Computed values

6H-SiC (space group P63mc) by G0W0 with the Wannier-Mott model (from r²SCAN) (remark: estimated for the indirect exciton, with the direct one at 4.37 eV, and with the binding by the Wannier-Mott model) => computed optical band gap (G0W0-BSE) 3.17 eV [experimental value: band gap 3.02 eV (6H, indirect)]
SrV6O11 (space group Ama2, No. 40), (010) face by r²SCAN+U => adsorption energy of H2O at a cation site -1.31 eV, adsorption energy of CO at a cation site -0.87 eV, cation-site adsorption energy of CO relative to that of H2O 0.43 eV
ZrSb (space group Cmcm, No. 63), (010) face by the study of adsorption in HSE06+D4 (starting from r²SCAN's structures) => energy of adsorption of hydrogen from D4-corrected HSE06 -1.09 eV
MnPd3Pt4 (space group I4/mmm, No. 139) by DFT (r2SCAN) => site magnetic moment (max.) 4.09 μ_B, magnetic polarization J 0.58 T, magnitude of the spin polarisation P at the Fermi energy 3 %, ferromagnetic stabilization energy relative to the lowest competing magnetic order 21 meV per magnetic atom
Gd3InN (space group Pm-3m, No. 221), (110) face by DFT (r2SCAN) => WF 2.62 eV
Hf2GaGe (space group P21/m, No. 11) by DFT (r2SCAN) => average volume per atom 18.1 A^3/atom
VCu2 (space group Cmme, No. 67), (001) face, slab: large by RPBE => DFT (RPBE) adsorption energy for H* 0.18 eV, DFT (RPBE) adsorption energy for S* -1.15 eV, difference in energy of adsorption (H minus S) at the GGA-RPBE level 1.33 eV
Ca7Cu16MnS16 (space group P-3m1) by DFT (r2SCAN) => E_f -1.02 eV per atom
Be8Sn7SiAs16 (space group I-4, No. 82), (114) face by DFT (r2SCAN) => surface energy σ 0.87 J/m^2
GeTe7S8O32 (space group P1, No. 1) by hybrid DFT (HSE06) => average volume per atom 15.4 A^3/atom
Hf6Al2N (space group Fm-3m), dilute Fe solute by DFT-PBEsol => solution energy of Fe relative to its pure element 0.55 eV, solution enthalpy ΔH_sol of Fe at the solid solubility limit 1.20 eV, volume change per Fe solute atom -3.4 Å³
K3AuTe (space group Cmcm, No. 63) by DFT (r2SCAN) => bulk modulus 14 GPa